{"compound": "In4Se3S", "system": "two-dimensional crystal", "method": "DFT (r2SCAN)", "CBM effective mass [m_e]": 0.21}
{"compound": "defect chalcopyrite HgAl2Te4", "system": "at 4 GPa", "method": "DFT-LDA", "CBM effective mass [m_e]": 0.23}
{"compound": "Sn2S3Se", "system": "two-dimensional crystal", "method": "r2SCAN+rVV10", "CBM effective mass [m_e]": 0.36}
{"compound": "HfTi3O8", "space_group": "Cmmm", "system": "+1.5% biaxial strain in the (010) plane, other dimensions held", "method": "DFT (PBEsol)", "remark": "doubtful", "CBM effective mass [m_e]": 1.04}
{"compound": "SnGe3S4", "space_group": "Cm", "method": "TPSS", "CBM effective mass [m_e]": 0.19}
{"compound": "KSbS2", "space_group": "C2/c", "system": "+1.12% shear strain between [001] and [010]", "method": "DFT (PBE)", "CBM effective mass [m_e]": 0.49}
{"compound": "Sc3AlO6", "space_group": "R3", "method": "mBJ", "remark": "doubtful", "CBM effective mass [m_e]": 3.04}
{"compound": "Ge2BiSbTe5", "space_group": "P3m1", "method": "DFT-LDA", "CBM effective mass [m_e]": 0.11}
{"compound": "ZrSn3S8", "space_group": "R-3m", "system": "-0.75% biaxial strain in the (0001) plane", "method": "DFT (r2SCAN)", "CBM effective mass [m_e]": 0.45}
{"compound": "Sc5InN6", "space_group": "Cmmm", "system": "+1.5% shear strain between [100] and [001]", "method": "DFT-LDA", "remark": "doubtful: the gap is so narrow that the bands may be inverted", "CBM effective mass [m_e]": 0.26}
{"compound": "CsCaH3", "space_group": "Pm-3m", "system": "+1% biaxial strain in the (111) plane", "method": "r2SCAN+D4", "CBM effective mass [m_e]": 0.47}
{"compound": "Cd4SeTe3", "space_group": "P3m1", "system": "+2% biaxial strain in the (0001) plane, other dimensions held", "method": "DFT (r2SCAN)", "CBM effective mass [m_e]": 0.09}
{"compound": "Al2GeSiO7", "space_group": "Cm", "method": "DFT (r2SCAN)", "CBM effective mass [m_e]": 0.45}
{"compound": "Mg3Zn3Ga4N8", "space_group": "C2", "method": "DFT (r2SCAN)", "CBM effective mass [m_e]": 0.16}
{"compound": "KYSi2O6", "space_group": "I-42m", "method": "AM05", "CBM effective mass [m_e]": 0.51}
{"compound": "rutile-type calcium dibromide", "system": "-2% uniaxial strain along [110]", "method": "rSCAN", "CBM effective mass [m_e]": 0.72}